r2SCAN+rVV10 run on Sr3Bi2Si3S12(110) surface [Ia-3d, No. 230] (remark: may be polar) finished: surface energy σ = 0.71 J m-2
r2SCAN run on Fe3Co7 [R-3m, No. 166] finished: E_form = -0.11 eV atom⁻¹
HSE06 run on SrBeSi2S6 [I4/mcm, No. 140] finished: calculated minimum direct band gap = 4.23 eV
r2SCAN run on La15MoO16Se3S8Cl [Pm] (remark: the magnetic order is undecided) finished: magnetization M = 0.09 μB per atom
r2SCAN run on CsNaLiAlO3 [Ama2, No. 40] finished: volume = 14.5 Å³ per atom
r2SCAN run on Lu3NiRh2 [P4/mmm, No. 123] finished: E_form = -0.81 eV atom⁻¹
r2SCAN run on Cu3PS4 [Pmn21] finished: high-frequency dielectric constant ε∞ (r2SCAN) = 8.65
r2SCAN+rVV10 run on Cs3KAu4 [P4/mmm, No. 123] finished: E_form = -0.30 eV atom⁻¹
r2SCAN run on Hf12Os9Au5(100) surface [Cmmm, No. 65] finished: surface energy σ = 1.29 J m-2
a learned potential, on slabs that it relaxed and DFT didn't run on MoO2 [I4/m] finished: mean surface energy γ of the equilibrium morphology (slabs relaxed by ML force field, not by DFT) = 1.24 J m-2, fractional contribution of the dominant facet family to the Wulff surface area, using MLFF-relaxed rather than DFT-relaxed slabs = 19 %, flatness of the Wulff polyhedron based on surface slabs relaxed only with a machine-learned force field = 1, elongation of the Wulff polyhedron based on surface slabs relaxed by a machine-learned force field instead of DFT = 1.32, Wulff shape sphericity (MLIP-relaxed slabs, no DFT relaxation) = 0.95
r2SCAN run on Ti15W17 [Fm-3m, No. 225] finished: magnetization M = 0.10 μB per atom
r2SCAN run on CrAlB4 [P6/mmm, No. 191], neutral missing aluminum atom, Al-rich finished: formation energy = 0.54 eV